First-principles data

LaOCl(001) deposited on SiGe(110) was studied in r²SCAN+rVV10, where its work of separation equals 0.183 J/m², its shortest distance across equals 3.23 Å and its interface dipole equals -0.0655 eV.